First-principles data

Calculations on ordered W0.5Mo0.5Se0.5Te1.5 in #156 with DFT (PBE) yield a calculated largest E_g near the Fermi energy of 0.657 eV and a calculated gap between the highest occupied and lowest unoccupied levels of 0.657 eV.
Calculations on a substitutional Zn impurity at the In site (ZnIn) in CuPt-type In0.5Ga0.5P (1 in every 7 substituted) with DFT (PBEsol) yield a calculated largest E_g near the Fermi energy of 0.763 eV and a calculated gap between the highest occupied and lowest unoccupied levels of 0.000 eV. When undoped In0.5Ga0.5P (CuPt-ordered, R3m) is measured, the band gap is 1.85 eV (298 K, ordered alloy, smallest gap observed).